harmonic transition-state theory on optB88-vdW//rev-vdW-DF2 run on reaction CuCl* + BH2* → Cu* + BH2Cl* on Cu(111) (remark: the same calculation in rev-vdW-DF2 missed its lab check on barriers; the saddle is only one stage's, and another may be higher; DFT didn't follow the whole path) finished: log10 of the site-normalized forward rate constant in s⁻¹ at unit coverages, 200 °C = 11.2, log10 of the site-normalized forward rate constant in s⁻¹ at unit coverages, 300 °C = 11.4, log10 of the site-normalized forward rate constant in s⁻¹ at unit coverages, 400 °C = 11.5, 300 °C reverse rate constant per site at unit coverages, log10(k/s⁻¹) = 11.9
r2SCAN+rVV10 run on isolated slab with 12 metal-atom layers built from bulk P42/nmc ZrO2 in the (001) orientation, indices based on a 3.6 × 3.6 × 5.2 Å unit cell, bare surfaces (remark: not checked against measurements) finished: mean cation–O bond length for 2-coordinate O at the surface = 2.03 angstrom, mean net Bader charge of surface O coordinated to 2 metal atoms = -1.27 e, mean cation–O bond length for 4-coordinate O at the surface = 2.25 angstrom, mean net Bader charge of surface O coordinated to 4 metal atoms = -1.34 e
r2SCAN on HSE06 geometries run on α-quartz SiO2 [P3221], N on O's site next to N on O's site, charge +1, spin 1/2, about C1 symmetry, nucleus: O with 2 Si at 1.60 to 1.62 Å, 2.74 Å from the atom with the most spin finished: ¹⁷O quadrupolar coupling constant CQ = -5.13 MHz, net spin within the atom's Voronoi cell = 0.024 electrons
DFT-PBEsol run on carbon [No. 227], beryllium interstitial migration, path: the lowest for long-range travel, charge +2 finished: E_mig = 1.39 eV
transition-state theory with Eckart tunneling on ωB97M-V//ωB97X-D3(BJ) run on the gas-phase ligand exchange MoOCl3 + SiH3N(CH3)2 → MoO(N(CH3)2)Cl2 + SiH3Cl (remark: not checked against measurements; overstated, as the saddle lies below the reactants) finished: log₁₀ of the second-order rate constant (cm³ molecule⁻¹ s⁻¹) in the infinite-pressure limit at 100 °C = -12.6, log₁₀ of the second-order rate constant (cm³ molecule⁻¹ s⁻¹) in the infinite-pressure limit at 200 °C = -13.4, log₁₀ of the second-order rate constant (cm³ molecule⁻¹ s⁻¹) in the infinite-pressure limit at 300 °C = -13.8, log₁₀ of the second-order rate constant (cm³ molecule⁻¹ s⁻¹) in the infinite-pressure limit at 400 °C = -14.1
transition-state theory on optB88-vdW//r2SCAN+rVV10 run on bare (100) face of TiN, MoCl5 adsorbed on a full inhibitor layer of butyltrihydroxysilane (bound by Si(nBu)(OH)3 → SiC4H11O3* + ½ H2; 5.6 per nm²), less one molecule per cell,, 1.78 nm² of surface per supercell (remark: not checked against measurements; the adsorbed precursor is ionized, so this holds only at about one per cell; with estimated vibrations) finished: Arrhenius desorption activation energy of the intact molecule at 400 °C = 1.37 eV, log10[k_des,mol (s⁻¹)] at 250 °C = 3.6, log10[k_des,mol (s⁻¹)] at 400 °C = 6.6, log10[k_des,mol (s⁻¹)] at 550 °C = 8.4
DFT (LDA) run on polar orthorhombic Hf0.5Zr0.5O2 (space group 29) with cation-site Cr at 12.5% and compensating O vacancies on 3.12% of the O sublattice, cell and ions relaxed to zero stress, single Hf14Zr14Cr4O62 SQS cell, single-domain state, 1 along the long axis, 3 along P measured from the fluorite phase (remark: not checked against measurements) finished: stiffness coefficient C44 = 82 GPa, stiffness coefficient C55 = 72 GPa, stiffness coefficient C66 = 117 GPa
DFT (LDA) run on an antiparallel bilayer of HfS2 on H-MoTe2 sliding from AbA BaC to AbA CbA stacking, sites lettered from the bottom, anions in capitals, strained to a common lattice (remark: not checked against measurements) finished: lattice parameter a = 3.511 angstrom
DFT-r2SCAN run on germanium, O_Ge center, at the measured lattice, charge -2, Cs symmetry, atom: the defect's O, with 2 Ge as neighbours finished: Einstein wavenumber ν̃_E in the stiffest direction with the remaining atoms held fixed = 653 1/cm, ν̃_E (intermediate-stiffness axis, all other atoms fixed) = 227 1/cm, lowest principal Einstein frequency of the atom with the rest of the lattice held fixed = 130 1/cm
r2SCAN-D4//PBE0-D3(BJ) run on gas-phase reaction Hf(NMe2)4 + H2O → Hf(NMe2)3(OH) + HNMe2 (remark: not checked against measurements; the reactants first form a complex; the barrier from the reactants' complex may be much higher) finished: single-step enthalpy barrier at 298 K from separated reactants = -33.2 kJ mol⁻¹
CCSD(T)//ωB97X-D3(BJ) run on gas-phase dissociative electron attachment e⁻ + CH2SiMe3 → CH3Si(CH)(CH3)2⁻ + H, parent molecule: trimethylsilylmethyl radical (remark: not checked against measurements) finished: thermodynamic threshold energy at 0 K = 3.43 eV
B2GP-PLYP-D3(BJ)//ωB97X-D3(BJ) run on ion-pair process e⁻ + NbCl5(PH3) → [NbCl5]⁻ + [PH3]⁺ + e⁻ (gas phase) (remark: not checked against measurements) finished: thermodynamic threshold energy at 0 K = 7.31 eV
rev-vdW-DF2//r2SCAN+rVV10 run on clean AlN(0001) 2x2, Al adatom model, reaction N2H4(g) → N2H3* + H* (dissociative adsorption; N2H3 goes to the Al rest atom and H to the Al adatom) at an adatom and the nearest rest atom (bare Al and bare Al), slab model with a 1.00 nm² lateral cell (remark: not checked against measurements) finished: binding energy before reaction (negative if bound) = -1.90 eV, overall reaction energy, from the separated reactants to the product = -2.41 eV
RPBE-D3//r2SCAN+rVV10 run on adsorbed BCl3 on clean GaN(10-10), coverage 1.01 per nm², reacted: split into BCl2 (on N) and Cl (on Ga), 1 B-Cl bond opened (remark: not checked against measurements; other products may be lower) finished: adsorption energy with surface reaction, referenced to the gas-phase molecule (exothermic negative) = -2.88 eV
DFT-r2SCAN run on low-density amorphous InGaZnO4 (5.24 g/cm³), O atom (neighbours Ga at 1.84 Å (which has 4 O), Zn at 1.91 Å (4 O), Zn at 1.97 Å (5 O), In at 2.63 Å (4 O); H at 2.05 Å; 2.05 Å from the defect) at an O vacancy holding one H (charge -1; as H on metal; the missing O was bonded to 1 In, 2 Ga and 1 Zn; nearest metals Zn at 1.6 Å, In at 2.0 Å, Ga at 2.3 Å, In at 3.2 Å and Ga at 3.4 Å) (remark: such values missed their lab check; a learned potential made the glass; it may ionize in a larger cell; metals trap two of the electrons, and in HSE06 such forms are almost never as stable as charge +1; the sign means little, as η is near 1) finished: ¹⁷O quadrupole coupling constant (C_Q) = 2.98 MHz, EFG tensor asymmetry = 0.89
r2SCAN-D4//ωB97X-D3(BJ) run on gas-phase dissociation SiPh(OMe)2 → Si(OMe)2 + Ph (remark: not checked against measurements) finished: ΔE_diss(0 K) = 2.21 eV
DFT-r2SCAN run on O vacancy near the interface of monoclinic HfO2(001) on amorphous SiO2, 3.4 Å deep in the a-SiO2 layer measured from interface 1, bonded to 2 Si (remark: one site in one model; a metastable level in HSE06; the same calculation in HSE06 missed its lab check) finished: +2/+1 transition energy with respect to the valence-band top of monoclinic HfO2 = 1.81 eV, +1/0 transition energy with respect to the valence-band top of monoclinic HfO2 = 1.34 eV
rev-vdW-DF2 on r2SCAN+rVV10 geometries run on organosilicate glass (SiCOH) with one methyl group to three Si (modelled as Si30C10O55H30), reaction Si-CH3 + H2O → Si-OH + CH4 of one molecule with one Si-CH3 bond, mean over 3 typical bonds (remark: barely checked against measurements; the glass is a bond-switching model; probably about 0.2 eV too low, to judge by coupled cluster on molecules) finished: relative TS energy ΔETS (w.r.t. the gas-phase reactant and guest-free glass) = 1.74 eV, ΔE‡ relative to the molecule's lowest minimum beside the bond = 2.12 eV
DFT-r2SCAN run on amorphous gallium zinc oxide with an atomic Ga:Zn ratio of 5:1, O atom (bonded to 1 Ga and 2 Zn; to 1 Ga and 3 Zn without the defect; 1.61 Å from the defect) at interstitial H (charge +1; as a hydroxyl; nearest metals Zn at 2.4 Å, Ga at 2.6 Å, Ga at 2.6 Å, Zn at 2.8 Å and Zn at 2.8 Å) (remark: such values missed their lab check; a learned potential made the glass) finished: ¹⁷O quadrupole coupling constant (C_Q) = -3.05 MHz, EFG tensor asymmetry = 0.87
ωB97M-V//ωB97X-D3(BJ) run on gaseous GeH3F, name: fluorogermane finished: ionization energy without geometry relaxation = 12.40 eV
HSE06 on r2SCAN geometries run on a-In–Ga–Zn–O with cation ratio In:Ga:Zn = 1:3:2, Zn atom (bonded to 4 O; 2.44 Å from the defect) at interstitial H (charge +1; as a hydroxyl; nearest metals Ga at 2.3 Å, Zn at 2.4 Å, Ga at 3.3 Å, Zn at 3.3 Å and Zn at 3.4 Å) (remark: such values missed their lab check; a learned potential made the glass) finished: ⁶⁷Zn quadrupolar coupling constant C_Q = 27.2 MHz
r2SCAN+rVV10 run on Ir adatom on free-standing single-layer 1H-MoS2 with a 21.8° tilt boundary of 5- and 7-fold rings containing S-S bonds (remark: this method missed its lab check) finished: −ΔE_ads at the most stable site, relative to the free atom = 7.83 eV, relative energy of the deepest site (zero: Ir atom in its bulk) = -0.24 eV, ΔE_min (ref. adatom on pristine sheet) = -4.63 eV
HSE06 (relaxed in HSE06) run on interstitial O2 in a-InGaZnO with In:Ga:Zn = 1:3:6, at a site next to a void, relaxing in charge state 0 to triplet O2 with one O–Zn bond of 2.43 Å and the other O not bonded to any metal, Fermi level at the CBM, relative to O2 gas (remark: a learned potential made the glass; not checked against measurements, and a related check on crystals missed; without dispersion; one site in one model) finished: defect formation energy, q = 0 = 0.99 eV, defect formation energy, q = -1 = 0.02 eV, defect formation energy, q = -2 = -0.31 eV
LC-ωPBE-D3(BJ)/SMD//B3LYP-D4 with no outer waters run on aqueous conversion of [Fe(C10H12N2O8)(H2O)]⁻ (pentagonal bipyramidal, sextet, ligand bound by 2 amine N and 4 carboxyl O) to [Fe(C10H12N2O8)]⁻ (octahedral, sextet, ligand bound by 2 amine N and 4 carboxyl O), balanced by liquid water; ligand, in any protonation state: ethylenediaminetetraacetate (remark: not checked against measurements; a ligand is largely a radical, so the oxidation state is only formal) finished: standard Gibbs free energy change at 25 °C = -16.8 kJ mol⁻¹